* W (110), bare, HfCl4 adsorbed on a full inhibitor layer of 1,3-diisopropylimidazol-2-ylidene (bound by IiPr → C9H15N2* + ½ H2; 1.3 per nm²), surface cell area 1.48 nm², p = 10 Pa: transition-state theory on optB88-vdW//r²SCAN+rVV10 (remark: not checked against measurements; with estimated vibrations) log₁₀ of the equilibrium fractional surface coverage of the undissociated molecule at 250 °C, reactions excluded 0.0
* the gas-phase reaction [BHCl2]2 → 2 BHCl2: CCSD(T)//PBE0-D3(BJ) (remark: not checked against measurements) dissociation enthalpy (T = 298 K) 4.7 kJ/mol
* reaction CH2NH* → CH2* + NH* on Mo/Si-terminated tetragonal MoSi2(110): r²SCAN+rVV10//rev-vdW-DF2 (remark: the same calculation in rev-vdW-DF2 missed its lab check) transition-state energy relative to the adsorbed reactant 1.59 eV, transition-state level on the energy profile, with the gas-phase reactant as zero -0.80 eV
* La2Ir3Ge5 (Ibam), r²SCAN meta-GGA geometry, axes labelled b, a, c from longest to shortest: r²SCAN + spin-orbit coupling G/A (ballistic) across (111) 0.185 ×10¹⁵ S/m²
* regular O atom near the interface of amorphous SiO2 on β-Ga2O3(-201), 1.2 Å into the β-Ga2O3 from interface 2, total charge +1, reaction: O-H → H on another O, sought towards the channel's middle: r²SCAN (remark: one path at one site in one model; not checked against measurements) forward reaction barrier 0.86 eV, reverse barrier 1.10 eV, reaction energy, ΔE -0.24 eV
* Ga-doped polar orthorhombic Hf0.75Zr0.25O2 (Pca2₁) with Ga on 6.25% of cation sites and charge-compensating vacancies on 1.56% of O sites, zero pressure, one Hf23Zr7Ga2O63 SQS: PBEsol orientationally averaged static dielectric constant, clamped cell 24.4, clamped static relative permittivity along a (long axis) 20.8, static dielectric constant along b at fixed strain 25.6, low-frequency dielectric constant along [001], the polar axis, at constant strain 26.8
* Si-N cleavage reaction in silicon nitride wet etching by aqueous HF2⁻ (model cluster Si(NHSiH3)(NH2)2-NH2), extra explicit waters: 3, etchant: 1 M, mechanism: associative: PBE0-D3(BJ)/SMD//B3LYP-D4 (remark: this method missed its lab check; ωB97M-V's Si-N barriers are far below those from measured etch rates) Gibbs energy of activation at 25 °C taken as the largest increase from the reactants or any preceding minimum 33.9 kJ/mol, base-10 logarithm of the per-bond Eyring rate in s⁻¹ at 25 °C and an etchant concentration of 1 mol L⁻¹ 6.9
* gas-phase dissociative ionization e⁻ + AlH3(SMe2) → AlH2(SMe2) + H⁺ + 2 e⁻: PBE0-D3(BJ)//ωB97X-D3(BJ) (remark: not checked against measurements) minimum energy thermochemically required for the reaction at 0 K 17.08 eV
* non-crystalline In–Ga–Zn oxide with [In]:[Ga]:[Zn] = 1:3:2, O atom (bonded to 2 Ga and 2 Zn; 2.75 Å from the defect) at an O vacancy (charge +2; the missing O was bonded to 1 In and 2 Ga; nearest metals Ga at 2.3 Å, In at 2.3 Å, Ga at 2.8 Å, Ga at 3.2 Å and Ga at 3.2 Å): LAK on r²SCAN geometries (remark: such values missed their lab check; a learned potential made the glass) oxygen-17 quadrupolar coupling C_Q -2.35 MHz
* gas-phase dissociative ionization e⁻ + Ti(OMe)4(OH2) → Ti(OMe)4 + H2O⁺ + 2 e⁻: B2GP-PLYP-D3(BJ)//ωB97X-D3(BJ) (remark: not checked against measurements) minimum energy thermochemically required for the reaction at 0 K 12.81 eV
* CH3CHC on Al-terminated RuAl(100): optB88-vdW//rev-vdW-DF2 (remark: the same calculation in rev-vdW-DF2 missed its lab check) reaction energy of formation from gaseous CH4 and gaseous H2 3.47 eV
* α-AlF3(01-12) with one added AlF3 unit, ligand transfer F* + BCl3 → Cl* + BFCl2, which hands Cl to the added Al atom (originally bonded to 5 F), 1.92 nm² cell: transition-state theory on r²SCAN+rVV10 (remark: this method missed its lab check on barriers; a higher saddle may lie on the way; much of the barrier may be the way back from a partly reacted state; the barrier may be largely the molecule's release from another site) log10(rate/s⁻¹) per free site, from the gas at 1 Torr and 150 °C -1.7, log10(rate/s⁻¹) per free site, from the gas at 1 Torr and 250 °C -1.1, log10(rate/s⁻¹) per free site, from the gas at 1 Torr and 350 °C -0.8, log10 of the unimolecular rate constant in s⁻¹ at 150 °C, adsorbed state to transition state -1.2, log10 of the unimolecular rate constant in s⁻¹ at 250 °C, adsorbed state to transition state 1.6, log10 of the unimolecular rate constant in s⁻¹ at 350 °C, adsorbed state to transition state 3.4
* HCl adsorbed on Mo/N-terminated β-Mo2N(001): r²SCAN+rVV10//rev-vdW-DF2 (remark: the same calculation in rev-vdW-DF2 missed its lab check; some starts fell apart, so it may be short-lived) adsorption energy (negative values indicate binding) -0.52 eV
* AlN(10-10) with full NH2 coverage of the surface Al sites and full H coverage of the surface N sites (one per site), reaction N-AlMeCl* + NH3 → N-AlCl(NH2)* + CH4 (co-reactant's ligand exchange; following N-H* + AlMe2Cl → N-AlMeCl* + CH4; the grafted Al is bonded to one N and one NH2 of the surface), 0.93 nm² slab cell: rev-vdW-DF2//r²SCAN+rVV10 (remark: r2SCAN+rVV10 missed its lab check on barriers) ΔE‡ (from the adsorbed state) 1.53 eV, TS energy vs. separated reactants 1.16 eV, reverse barrier from the adsorbed products 2.37 eV, overall activation energy, largest rise from any state to a later one, with desorption included 1.53 eV
* CCCHCC adsorbed on Al/Rh-terminated RhAl(110): RPBE//rev-vdW-DF2 (remark: the same calculation in rev-vdW-DF2 missed its lab check) reaction energy of formation from gaseous CH4 and gaseous H2 9.72 eV
* bare (111)-oriented iridium surface, surface Ir atom (bonded to 9 Ir, and to C of the adsorbate; 0.2 Å above the adsorbate-free surface's top heavy atom; one of 2 alike) beside the adsorbed product of the step W(CO)5* → W(CO)4* + CO* (earlier: W(CO)6 dissociates at its bond to CO), coverage 0.98 × 10¹⁴ cm⁻²: r²SCAN on r²SCAN+rVV10 geometries (remark: the product may have lower forms) ground-state Bader charge of Ir 0.09 e, final-state partial charge on Ir from Bader analysis, including the charge of the core hole -0.07 e